DFT results

formula  method  remark  energy barrier for passing through the monolayer from the landing site [eV]
one Ca atom on free-standing pristine hexagonal bilayer SiO2  rev-vdW-DF2 on r²SCAN+rVV10 geometries  not checked against measurements  1.53
one sodium atom on a free-standing graphene sheet with a 21.8° tilt boundary of 5- and 7-membered carbon rings  r²SCAN+rVV10  not checked against measurements  9.93
single Rh adatom on suspended graphene with one C vacancy, biaxially stretched by 4%  RPBE on r²SCAN+rVV10 geometries  not checked against measurements; leaving the opening costs more  2.24
lone gallium adatom on suspended monolayer 1H-TaS2 with a tantalum monovacancy  r²SCAN+rVV10 on rev-vdW-DF2 geometries  not checked against measurements; a trap on the path costs more to leave; noisy, as this method makes the sheet falsely magnetic  0.04